DFT results

r2SCAN meta-GGA predicts that substitutional Si at the Al site of the Σ5 (210)[001] symmetric tilt grain boundary in CsCl-type RuAl (one segregated atom for every 1.19 nm² of boundary) (remark: not checked against measurements) has a segregation energy at the most stable site, relative to a substitutional site in bulk RuAl (negative = favorable segregation) of -0.39 eV.